Simulation summary

Σ3 (110) twist grain boundary in diamond-cubic Si
functional: r²SCAN
minimum Si-Si separation: 2.28 Å